Simulation summary

## tetragonal MoTiSr₃O₇ (space group I4mm), +1% isotropic strain within the (100) plane
PBEsol results
theoretical energy band gap: 0.0 eV

## Mn2AgAl (space group P4/mmm), spins ferromagnetic
PBEsol results
net magnetization: 1.5 μB per atom